DFT results

compound & symmetry & system & method & V/N [Å3/atom] \\
\hline
C2N2Te2 & P212121 & at 2 GPa & rev-vdW-DF2 & 21 \\